Computed values

[r2SCAN+rVV10] As dangling bond (backed by one Al, one Ga and one In) near the interface of Al2O3 on As-terminated In0.5Ga0.5As(001), 1.1 Å into the In0.5Ga0.5As from interface 1, the upper As-terminated (001) face of In0.5Ga0.5As against Al2O3, total charge 0, reaction: As-H + H2O → As-OH + H2 (remark: one path at one site in one model; an end point may not be fully relaxed; may include a change elsewhere in the stack; the path dips below its end; not checked against measurements): energy of the final configuration relative to an isolated uncharged passivated centre and one H2O molecule in vacuum = 1.00 eV